Computed values

Crystal, Case, Functional, Remark, ¹⁷O quadrupolar coupling constant C_Q [MHz]
InGaZnO4 in the amorphous phase, "O atom (bonded to 2 In and 1 Zn; to 3 In and 1 Zn without the defect; 2.26 Å from the defect) at interstitial H (charge -1; as a hydroxyl; nearest metals Ga at 2.7 Å, In at 2.8 Å, In at 2.8 Å, Zn at 2.9 Å and In at 2.9 Å)", HSE06 on r2SCAN geometries, "such values missed their lab check; a learned potential made the glass; it may ionize in a larger cell; metals trap two of the electrons, and in HSE06 such forms are almost never as stable as charge +1", 4.71